Calculated properties

the reaction CH3C(CH)OH* → CH3C(C)OH* + H* on Ir(111) by rev-vdW-DF2 → length of the breaking C-H bond in the transition state 1.39 Å, ν_imag of the transition state (magnitude, slab frozen) 473 1/cm, Q_ads^TS (Bader, net) -0.13 e
amorphous InGaZnO4, O atom (bonded to 2 In and 1 Ga; 2.71 Å from the defect) at an O vacancy holding one H (charge +1; as H on metal; the missing O was bonded to 3 In and 1 Zn; nearest metals In at 2.1 Å, In at 2.3 Å, In at 2.4 Å, Zn at 2.4 Å and Zn at 3.0 Å) by r²SCAN (remark: not checked against measurements; a learned potential made the glass; without the cell's charged background, about 0.2 eV higher per unit of positive charge; with the core hole its sign may differ) → O 1s XPS binding energy shift (initial-state approximation) referenced to the mean of all O sites in the defect-free film 0.17 eV, initial-state oxygen 1s core-electron binding energy minus that of the same atom without the defect 0.34 eV
initially clean α-Al2O3(0001) surface with 5.1 O atoms per nm² each replaced by 2 Cl, reaction O(surface) + Cl2(g) → 2 Cl(surface) + 1/2 O2(g), lateral cell area of 1.37 nm² by RPBE//r2SCAN+rVV10 (remark: not checked against measurements; a rebuilt layer, which a real surface needn't reach) → mean ΔE_rxn from zero up to this coverage -0.15 eV
palladium silicide in P-62m, Pd randomly substituted for Si, 5.8 defects per 100 lattice sites, i.e. 17% of the Si sublattice by LDA on PBEsol geometries (remark: many defects may have changed form on relaxing) → electronic density of states at the Fermi energy, N(EF) 0.39 states/(eV atom)
hydroxylated monoclinic HfO2(-111) surface (2.3 terminal OH/nm², 2.3 bridging OH/nm²), O atom (bonded to C, and to Hf of the surface) of intact adsorbed acetic acid, adsorbate coverage of 0.76 per nm² by r2SCAN ΔSCF on r2SCAN+rVV10 geometries (remark: not checked against measurements; at best metastable, as a reacted form is lower) → chemical shift ΔEb of the oxygen 1s binding energy relative to oxygen bonded to carbon in AcOH vapour -0.75 eV, initial-state component of the O 1s binding energy shift with respect to O bound to C in gaseous AcOH 0.90 eV, final-state contribution to the O 1s core-level shift relative to O bonded to C in gas-phase AcOH -1.65 eV
[Al(H2O)6]^3+ + C3H6NO2^- <=> [Al(C3H7NO2)(OH)(H2O)4]^2+ + H2O (aqueous), ligand, in any protonation state: L-alaninate by ωB97M-V/SMD//B3LYP-D4 with 12 explicit outer waters plus a DLPNO-CCSD(T) correction found without them (remark: the same calculation in ωB97M-V/SMD missed its lab check; the method's mean absolute error on like measurements is 2.3 log units) → decadic logarithm of the complexation constant at 25 °C 6.5
dissociation of Zn(acac)* into Zn* and acac* on Cu(111), acac: acetylacetonate by rev-vdW-DF2 → length of the breaking Zn-O bond in the transition state 2.62 Å, ν_imag of the transition state (magnitude, slab frozen) 65 1/cm, Q_ads^TS (Bader, net) -0.43 e, zero-point vibrational energy correction to the forward reaction barrier -0.06 eV
reaction Ru(Me-amd)(CO)* → Ru(Me-amd)* + CO* on Ru(10-15), Me-amd: N,N'-dimethylacetamidinate by rev-vdW-DF2 (remark: this method missed its lab check) → activation energy (Ea) relative to the adsorbed reactant state 0.15 eV